crystal & symmetry & system & theory & remark & energy relative to the P1 order with 67% unlike pairs [meV/atom] \\
\hline
Cu$_2$BeSiTeSe$_3$ & Cm & - & PET-OMat-S (machine-learned potential) & - & 27.81 \\
Zr$_2$HfS$_5$Te & P1 & P1 atomic arrangement with 44% mixed pairs & HSE06+D3 & - & -0.109 \\
In$_2$MgSeSTe$_2$ & P1 & P1 atomic arrangement with 50% mixed pairs & r²SCAN & - & 15.66 \\
GaInAg$_2$SeTe$_3$ & Cm & Cm atomic arrangement with 67% mixed pairs & HSE06 & doubtful: it includes the strain energy of another functional's geometry & 20.95 \\
Ag2Al2S2TeSe & P1 & P1 order with 50% unlike pairs & LAK & doubtful: it includes the strain energy of another functional's geometry & 202.7 \\
Zn$_5$Te$_2$SSe$_2$ & P1 & P1 atomic arrangement with 61% mixed pairs & r2SCANh & doubtful: it includes the strain energy of another functional's geometry & 0.063 \\
Ag2CdGeTe3S & P1 & P1 order with 50% unlike pairs & r²SCAN & - & 9.094 \\
Al$_2$AgCuS$_2$Te$_2$ & C2 & P1 atomic arrangement with 50% mixed pairs & PBEsol+D3(BJ) & doubtful: it includes the strain energy of another functional's geometry & 23.35 \\
Zr$_3$S$_2$Te$_2$Se$_2$ & P1 & P1 atomic arrangement with 40% mixed pairs & rev-vdW-DF2 & - & -0.793 \\